GGA-PBEsol gives the Σ11 [1-10](332) symmetrical tilt grain boundary in fcc gold (remark: not checked against measurements) a work of separation of 1.70 J/m². HSE06 on r²SCAN geometries predicts that a Ga atom (bonded to 5 O at 1.86 to 2.09 Å) in non-crystalline Ga2O3 (melt-quench model no. 3, without defects) (remark: such values missed their lab check; a learned potential made the glass) has a quadrupole coupling C_Q of ⁷¹Ga of 16.1 MHz. ωB97M-V/SMD//B3LYP-D4 with no outer waters predicts that the aqueous conversion of [Zn(NH3)(H2O)5]²⁺ (octahedral, singlet) to [Zn(NH3)(H2O)3]²⁺ (tetrahedral, singlet) (atom balance closed with H2O(liq)) (remark: not checked against measurements) has a standard Gibbs energy change at 25 °C of 19.6 kJ/mol. LAK on r²SCAN geometries gives a Ga atom (bonded to 6 O; 3.78 Å from the defect) at an O vacancy holding one H (charge +1; as H on metal; the missing O was bonded to 2 In and 1 Ga; nearest metals Ga at 1.7 Å, In at 2.1 Å, In at 3.3 Å, In at 3.5 Å and Ga at 3.6 Å) in amorphous multicomponent oxide with In, Ga and Zn cations in a mole ratio of 2:3:1 (remark: such values missed their lab check; a learned potential made the glass) a quadrupole coupling C_Q of ⁷¹Ga of 5.2 MHz. scalar-relativistic MP2 predicts that an isolated system of one neutral yttrium atom and one neutral iridium atom (lowest state found, head-on (180° c.m. scattering), c.m. energies) (remark: not checked against measurements) has a distance of closest approach (at 300 eV) of 0.946 Å. PBE0-D3(BJ)//ωB97X-D3(BJ) gives dissociative ionization of gaseous CHClBr into CHBr + Cl⁺ + 2 e⁻ by electron impact (remark: not checked against measurements; a ground state's spin is unsure) a thermochemical threshold energy at 0 K of 16.92 eV. HSE gives oxygen vacancy in amorphous Ga–Zn–O (Ga:Zn = 1:5) (independent structural model 1 with 150 atoms) (remark: a learned potential made the glass; not checked against measurements; the RPA puts such levels lower in energy; corrected for the glass's own relaxation) a transition level below conduction band (+2/0, between each charge's most stable site) of -0.08 eV. r²SCAN+rVV10//rev-vdW-DF2 predicts that SiH2Cl* → SiHCl* + H* on the Si-terminated TaSi2(10-12) surface (remark: not checked against measurements) has a reaction energy (each species adsorbed separately) of -0.31 eV. PBEsol (partly with r²SCAN force constants) + T-matrix and Boltzmann transport predicts that a sulfur substitutional on oxygen in monoclinic hafnium oxide (neutral defect at a three-coordinate O site, S displaced from the site on relaxation, 1×10²⁰ defects per cm³, isotropic average) (remark: the same calculation in r2SCAN missed its lab check; the host's anharmonic force constants fit less well than usual) has a lattice thermal conductivity at 300 K (free paths limited by boundaries to 20 nm) of 4.71 W/(m K), a lattice thermal conductivity at 300 K (free paths limited by boundaries to 100 nm) of 7.18 W/(m K) and a lattice thermal conductivity at 300 K (free paths limited by boundaries to 1000 nm) of 9.98 W/(m K). RPBE//r²SCAN+rVV10 gives initially bare Mo(100), after adsorbing 5.1 F per nm² (0.79 nm² cell) (remark: r2SCAN+rVV10 missed its lab check on level shifts; r2SCAN+rVV10's magnetism here may be an artefact) a work function of 4.47 eV and a change in work function from the unmodified surface of 0.56 eV. r²SCAN gives a single Cu impurity in OSG (SiCOH) with a CH3/Si ratio of 1 (0 charge state, average over supercells) (remark: the glass is a bond-switching model) a Bader charge of Cu (at the start of migration) of 0.64 e, a net spin moment (at the start of migration) of 1 μB, a distance from Cu to its nearest atom (at the start of migration) of 1.53 Å and a strain energy of the glass (at the start of migration) of 4.91 eV. r²SCAN predicts that an In atom (neighbours O at 2.07, 2.07, 2.10, 2.12 and 2.48 Å; nearest metal In at 2.98 Å; 2.34 Å from the defect) at interstitial H (charge +1; as a hydroxyl; nearest metals In at 2.3 Å, Ga at 2.4 Å, In at 2.5 Å, Ga at 2.6 Å and Ga at 2.9 Å) in amorphous InGaZnO4 (remark: not checked against measurements; a learned potential made the glass; without the cell's charged background, about 0.2 eV higher per unit of positive charge; with the core hole its sign may differ) has an initial-state In 1s binding-energy shift (relative to its element's mean in the defect-free film) of 0.27 eV and an initial-state In 1s binding-energy shift (relative to the same atom without the defect) of 0.50 eV.